First-principles data

[DFT-PBE] ReMoSbS₂ in Pm, #6: formation energy from the elements = -0.36 eV atom⁻¹
[PET-OMat-S (machine-learned potential)] D022 VNi₃ (100), t_film = 5.3 Å: surface formation energy = 2.73 J m⁻²
[DFT-r2SCAN] In₄Ga₃P₆As in Cm, #8, C at the P position (site 5 of 6), 1-in-12 replacement: a-axis length = 17.62 Å, cell parameter along the b axis = 3.965 Å, lattice constant c = 9.874 Å, average distance from the impurity site to the 4 nearest atoms = 2.137 Å, volumetric strain based on volume per atom = -3.396 %
[DFT-HSE06] galena (lead monosulfide) in Fm3̄m, #225, (110) surface, t_film = 4.3 Å: ionization potential = 5.29 eV [expt.: PbS (Fm-3m): ionisation energy 5 eV (photoemission threshold)]
[DFT-r2SCAN] Mg₇Zn in P6̄m2, #187: elastic Debye temperature θ_D = 381.0 K
[DFT (LDA)] Sb₂Se₂Te in R3m, #160, sheet, 2-layer: calculated minimum direct band gap = 0.388 eV
[DFT-PBEsol] wurtzite carborundum (101̄0), 10.7 Å thick hydrogen-passivated film: film thickness t between the outermost non-hydrogen atom centers = 8.856 Å, closest contact distance among atoms other than hydrogen = 1.876 Å
[DFT-PBE] cubic Laves phase CaPt₂, In at the Pt position, 1-in-16 replacement: density of electronic states g(E) within roughly 0.4 eV on either side of the Fermi level = 0.551 states/eV per atom
[DFT-PBEsol] ZrWC₂ (112̄0) in P6̄m2, #187, t_film = 6.2 Å: electron work function = 3.79 eV
[DFT-PBE] CoAs in Pnma, (010) surface, 3.5 Å film (remark: doubtful): magnetic moment = 0.05 Bohr magnetons per atom
[DFT-PBE] CdInGaSe₄ in I4̄, #82 (remark: doubtful): ε_s = 11.4
[MACE-MPA-0 (machine-learned potential)] In₂GaAlO₆ in R3, #146: second-order elastic constant C44 = 72.90 GPa, maximum phonon frequency at Γ (simulation cell) = 628.1 cm⁻¹, mixing enthalpy with respect to R3 In₃AlO₆ and R3 Ga₃AlO₆ = 9.035 meV/atom, Poisson's ratio (Voigt–Reuss–Hill average) = 0.291, polycrystalline longitudinal elastic wave velocity v_l = 6.582 km/s, aggregate shear-wave velocity V_S = 3.571 km/s